When C2H8N6NiS2 [P21/c] (at 1 GPa) is calculated with r²SCAN+rVV10 (remark: doubtful), the m_h* (harmonic average over directions) is 4.317 m_e.
When Cs2Na2HfS4 [#21] is calculated with HSE06, the ΔE_f is -1.46 eV atom⁻¹.